Calculated properties

We ran RPBE on rescaled r²SCAN geometries on interstitial O paired with Mg substituting for Ru in Ru in P63/mmc, No. 194 (periodic simulation cell of 96 sites) (remark: not checked against measurements; only an order of magnitude, with no vibrational entropy) and found that its log₁₀ K_pair at 100 °C (dilute-limit equilibrium ratio of pair concentration to the product of isolated-solute concentrations, all per host atom) is 13.7 and its log₁₀ K_pair at 400 °C (dilute-limit equilibrium ratio of pair concentration to the product of isolated-solute concentrations, all per host atom) is 7.6.

When interstitially incorporated V in amorphous Ni50Zr50 (relaxed from the largest voids, site-averaged) is calculated with DFT-r2SCAN (remark: a learned potential made the glass), the V Bader charge in the transition state for the lowest-barrier migration hop is 0.06 e, the atoms-in-molecules (AIM) volume of V at the saddle of the easiest diffusion jump is 15.2 Å^3, the magnetic moment of V at the saddle point of the lowest-barrier hop is 1.40 Bohr magnetons and the closest-atom distance from V at the transition state of the lowest-barrier diffusion hop is 2.26 Å.

We ran HSE06 on r²SCAN geometries on a Ga atom (bonded to 4 O; 3.91 Å from the defect) at interstitial H (charge -1; as a hydroxyl; nearest metals Ga at 2.4 Å, Zn at 2.4 Å, Zn at 2.5 Å, Ga at 3.0 Å and Ga at 3.4 Å) in gallium zinc oxide (amorphous, 2 Ga per 1 Zn) (remark: such values missed their lab check; a learned potential made the glass; metals trap two of the electrons; includes a lasting rearrangement of the glass) and found that its C_Q(⁷¹Ga) is -14.0 MHz.

We ran RPBE on grain boundary diffusion of Mo along the Σ5 (210)[001] symmetric tilt grain boundary in fcc Rh (remark: the same calculation in r2SCAN missed its lab check) and found that its migration energy of the Mo–vacancy pair on Rh sites along [001] is 1.26 eV, its migration energy of the Mo–vacancy pair on Rh sites along [1-20] is 1.46 eV, its migration activation energy Em of interstitial(cy) Mo parallel to [001] is 0.90 eV and its migration activation energy Em of interstitial(cy) Mo parallel to [1-20] is 1.18 eV.

We ran LAK on r²SCAN geometries on an O atom (bonded to 1 Ga and 3 Zn; 3.60 Å from the defect) at an O vacancy with one H 2.8 Å away (charge -1; as H on metal; the missing O was bonded to 2 In, 1 Ga and 1 Zn; the metals nearest to the vacant site are In at 1.5 Å, In at 2.1 Å, Zn at 2.2 Å, Ga at 2.2 Å and Ga at 3.4 Å) in non-crystalline In–Ga–Zn oxide with [In]:[Ga]:[Zn] = 3:1:2 (remark: such values missed their lab check; a learned potential made the glass; metals trap two of the electrons, and in HSE06 such forms are almost never as stable as charge +1) and found that its NQCC C_Q for ¹⁷O is -2.92 MHz.

We ran DD-r²SCAN on N in an interstitial position in 3C-SiC (total spin moment of 0 μB in the +1 charge state and 1 μB in the 0 charge state) (remark: the spin is unsure; a lower electronic state was found; such values missed their lab check) and found that its PL band width W(0 K) for electron capture by the +1 state is 0.49 eV and its free-to-bound emission linewidth at 0 K (hole capture in charge state 0) is 0.43 eV.

We ran r²SCAN on r²SCAN+rVV10 geometries on an N atom (bonded to 2 C and Hf) of intact adsorbed HfCp(NMe2)3 on pristine Ta(110) (adsorption density 0.81 nm⁻²) (remark: partly dissociated, with a bond stretched by over 18%) and found that its Bader atomic charge q(N) in the electronic ground state is -1.27 e.

We ran r²SCAN ΔSCF on an O atom (neighbours In at 2.08 Å (which has 5 O), In at 2.12 Å (6 O), In at 2.15 Å (6 O), In at 2.18 Å (6 O)) in non-crystalline In–Ga–Zn oxide with [In]:[Ga]:[Zn] = 3:2:1 (defect-free quenched configuration #8) (remark: not checked against measurements; a learned potential made the glass) and found that its O 1s core-level binding energy shift relative to the O average in the defect-free film is -0.19 eV.

When an O atom (bonded to 3 Ga; 3.44 Å from the defect) at interstitial H (charge +1; as a hydroxyl; nearest metals Ga at 2.5 Å, In at 2.6 Å, Ga at 2.7 Å, In at 2.9 Å and Ga at 2.9 Å) in non-crystalline In–Ga–Zn oxide with [In]:[Ga]:[Zn] = 2:3:1 is calculated with LAK on r²SCAN geometries (remark: such values missed their lab check; a learned potential made the glass), the NQCC C_Q for ¹⁷O is 5.59 MHz.

We ran PBEsol ΔSCF on r²SCAN+rVV10 geometries on an N atom (bonded to 2 C, and to Ti of the surface) of intact adsorbed pyridine on bare TiO2 anatase (101) surface (adsorption density 0.86 nm⁻²) and found that its N 1s core-level binding energy (CLBE, from the surface's pre-adsorption vacuum level, aligned to one measured peak) is 405.18 eV.

We ran ωB97X-D3(BJ) on the exit-channel complex of the gas-phase Al(CH3)2Cl + SiH2I2 → Al(CH3)2I + SiH2ClI ligand exchange (singlet state) and found that its Si-Cl internuclear distance for the bond formed in going from reactants to products is 2.10 Å and its Mayer bond order of the Si–Cl bond formed in the reaction is 0.97.

When an N atom (in a molecule with no bond to the surface; bonded to 2 N; accepting an H bond from O) of intact adsorbed benzotriazole on Si(100)-(2×1):H,OH with one of each on every dimer and all OH along the same edge of the row (adsorption density 0.85 nm⁻²) is calculated with r²SCAN on r²SCAN+rVV10 geometries (remark: the surface is metastable, as it has a lower form; less sure, as electrons probably drifted into a level that the hole pulls down), the QTAIM charge of N in the presence of the core hole, including the hole's charge is -0.37 e and the Bader electron gain ΔN of the adsorbate in response to core ionization (overestimates the transferred charge) is 0.11.

When F⁻-mediated splitting of SiF3-N(CH3)SiH3 (SiCN model cluster) at its Si–N bond under aqueous conditions (1 M etchant, 3 more waters treated explicitly, associative channel) is calculated with DLPNO-CCSD(T)/CBS//B3LYP-D4 plus ωB97M-V/SMD solvation (remark: this method missed its lab check), the ΔG‡ of TS4 (Si–N bond scission) measured from the separated reactants at 25 °C is -31.1 kJ mol⁻¹ and the Gibbs energy ΔG of the post-reactive complex relative to the reactants at infinite separation (25 °C) is -51.9 kJ mol⁻¹.

We ran DFT (LDA) on a SrTiO3-based perovskite alloy with 4 Ca on the Sr sublattice and 4 Hf on the Ti sublattice per 8 formula units (monodomain at 0 K and constant strain, one unstressed quasi-random configuration, SG P1, pseudocubic lattice parameters a ≤ b ≤ c) (remark: the same calculation in r2SCAN+rVV10 missed its lab check; the perovskite cell's tilts and polarity may come from its cation order; the cell is polar, so this may be a frozen ferroelectric's response; omits the quantum motion that keeps real SrTiO3 non-polar) and found that its lowest principal static dielectric constant is 45.1, its intermediate principal static relative permittivity is 50.0 and its largest eigenvalue of the static dielectric tensor is 86.7.

When AsH3 adsorbed on aminated monoclinic HfO2(001), with 3.8 bridging NH2 and 3.8 bridging OH per nm² (coverage 0.95 per nm², intact) is calculated with r²SCAN+rVV10 (remark: the surface is metastable, as it has a lower form), the net Bader charge of the adsorbate is 0.04 e and the shift in the local vacuum level above the surface upon adsorption is -0.22 eV.

When the band of the antisymmetric Si-O stretch of O bonded to two Si (one mode per cell) at the reacting site after the step O-H* + SiMe3(NMe2) → O-SiMe3* + HNMe2 on α-quartz SiO2(0001) with 9.7 geminal silanols per nm² (A_cell = 1.4 nm²) is calculated with rev-vdW-DF2 (remark: not checked against measurements; the product may have lower forms), the infrared intensity per cell for polarization perpendicular to the surface is 180 km/mol.

We ran rev-vdW-DF2 on Al(N(CH3)2)Br2 adsorbed on Al-terminated D0₂₃-ZrAl3(110) (remark: this method missed its lab check on binding energies) and found that its ΔG of adsorption at 200 °C and a pressure of 10 Pa, harmonic adsorbate model is -1.32 eV, its ΔG of adsorption at 300 °C and a pressure of 10 Pa, harmonic adsorbate model is -1.02 eV and its ΔG of adsorption at 400 °C and a pressure of 10 Pa, harmonic adsorbate model is -0.74 eV.

We ran DFT-r2SCAN on an O atom (bonded to 1 In and 2 Ga; to 2 In and 2 Ga without the defect; 3.35 Å from the defect) at an O vacancy with one H 2.6 Å away (charge -1; as H on metal; the missing O was bonded to 3 In and 1 Ga; the metals nearest to the vacant site are In at 1.7 Å, Ga at 2.2 Å, In at 2.2 Å, Ga at 2.5 Å and Ga at 3.5 Å) in indium gallium oxide (amorphous, 2 In per 1 Ga) (remark: such values missed their lab check; a learned potential made the glass; metals trap two of the electrons, and in HSE06 such forms are almost never as stable as charge +1) and found that its NQCC C_Q for ¹⁷O is 5.00 MHz and its quadrupole asymmetry parameter η is 0.41.

We ran RPBE on Bi cluster with 4 atoms on Al(111) (adsorbed without reacting with the surface) (remark: the same calculation in r2SCAN+rVV10 missed its lab check) and found that its relative energy of the upright or heaped isomer with respect to the flat-lying isomer is 0.54 eV.

When interstitial O near the interfaces of the Hf0.5Zr0.5O2/SiO2 stack on Si(001) (6.5 Å into the Si from interface 1, the upper (001) face of Si against SiO2, bonded to 2 Si at charge 0, Fermi level at the VBM of Si, against O2 molecules) is calculated with DFT-HSE06 (remark: one site in one model; not converged with the cell's size; not checked against measurements), the defect formation energy in charge state 0 is -2.76 eV.

When gaseous MoCpMe(CO)3 (name: tricarbonyl(cyclopentadienyl)(methyl)molybdenum) is calculated with G0W0@ωB97X-D3(BJ)//ωB97X-D3(BJ) (remark: not checked against measurements), the electron binding energy of occupied level 7, numbered downward from the highest with degenerate levels taken together is 14.2 eV, the electron binding energy of occupied level 8, numbered downward from the highest with degenerate levels taken together is 14.4 eV, the electron binding energy of occupied level 9, numbered downward from the highest with degenerate levels taken together is 14.7 eV, the electron binding energy of occupied level 10, numbered downward from the highest with degenerate levels taken together is 15.1 eV, the electron binding energy of occupied level 11, numbered downward from the highest with degenerate levels taken together is 15.3 eV and the electron binding energy of occupied level 12, numbered downward from the highest with degenerate levels taken together is 15.7 eV.

We ran DFT-r2SCAN on vacancy-assisted Li migration in Re in P63/mmc, No. 194 (substitutional on the Re site, paired with V_Re) and found that its Bader charge on Li at the saddle point is 0.82 e, its Li magnetic moment at the saddle point is 0 Bohr magnetons, its transition-state relaxation volume is -6.1 Å^3 and its minimum Li-Re distance at the transition state is 2.50 Å.

We ran DFT-PBEsol on a single Au adatom on Pt(111) with both in-plane lattice constants reduced by 3% (remark: not checked against measurements; the adatom is partly embedded, or the surface buckles under it; probably depends on the cell's size) and found that its surface migration energy by the hopping mechanism, easiest direction is 0.153 eV.

We ran r²SCAN-D4//ωB97X-D3(BJ) on the vapor-phase conversion of Ti(CH3)Cl3 to Ti((CH3)3CNH)(CH3)Cl2 by protonolysis with (CH3)3CNH2 (byproduct HCl) (remark: the same calculation in ωB97M-V missed its lab check on transition metals' reaction enthalpies) and found that its reaction enthalpy ΔHr (298 K) is 59.7 kJ mol⁻¹.